1. ordered Cd0.5Zn0.5O in R3m, (10-10) plane strained biaxially by +3%, remaining dimensions unchanged: PET-MAD-S 1.6 (machine-learned potential) lowest zone-center optical phonon frequency (negative if imaginary) 70.93 cm^-1
2. SnRb4O4 in P-1, uniaxial strain ∥ [100]: +3%, transverse dimensions constant: WC (remark: doubtful) orientationally averaged effective hole mass (harmonic average) 2.916 m0
3. Hg6PAs3 in R-3m, on the lattice of Cd6PAs3: DFT (PBEsol) electronic DOS g(E_F) 0.442 states/eV per atom
4. ordered Ga0.75Al0.25As in P3m1, +3.6% strain applied along the [0001] axis: GFN1-xTB (tight binding) (remark: without LO-TO splitting) highest Γ-point phonon frequency 305 cm^-1